With DFT-r2SCAN, we obtain for hexagonal Al₃PtRhNiZr₃ (P6̄, hexagonal) a field gradient Vzz (Pt) of 43.0 ×10²¹ V/m² and a field gradient's asymmetry (Pt) of 0.00.

Calculations on tetragonal Pt₄NiMg₅ (P4/mmm, tetragonal) with DFT-r2SCAN yield a field gradient Vzz (Ni) of 0.11 ×10²¹ V/m², a quadrupole coupling size (Ni) of 0.426 MHz and a highest NQR line (Ni) of 0.213 MHz.

Calculations on hexagonal In₃IrLa₈ (P6₃mc, hexagonal) with DFT-r2SCAN yield a field gradient Vzz (Ir) of 0.49 ×10²¹ V/m², a field gradient's asymmetry (Ir) of 0.00, a quadrupole coupling size (Ir) of 9.69 MHz and a highest NQR line (Ir) of 4.84 MHz.

Calculations on hexagonal Al₃OsY₁₀ (P6₃/mmc, hexagonal) with DFT-r2SCAN yield a field gradient Vzz (Os) of 30.9 ×10²¹ V/m², a field gradient's asymmetry (Os) of 0.00, a quadrupole coupling size (Os) of 642 MHz and a highest NQR line (Os) of 321 MHz.

Calculations on orthorhombic AlHgKBr₄ (Imma, orthorhombic) with r²SCAN+rVV10 yield a field gradient Vzz (Hg) of -2.96 ×10²¹ V/m² and a field gradient's asymmetry (Hg) of 0.74.

Calculations on Ir2CuZn (C2/m) with DFT-r2SCAN yield a field gradient Vzz (Ir) of 6.67 ×10²¹ V/m², a field gradient's asymmetry (Ir) of 0.05, a quadrupole coupling size (Ir) of 132 MHz and a highest NQR line (Ir) of 65.8 MHz.

Calculations on trigonal IrPtSrO₆ (P312, trigonal) with DFT-r2SCAN yield a field gradient Vzz (Ir) of 11.9 ×10²¹ V/m² and a field gradient's asymmetry (Ir) of 0.00.

Calculations on CaTiIr2 (P4/mmm) with DFT-r2SCAN yield a field gradient Vzz (Ir) of 13.7 ×10²¹ V/m², a field gradient's asymmetry (Ir) of 0.00, a quadrupole coupling size (Ir) of 269 MHz and a highest NQR line (Ir) of 135 MHz.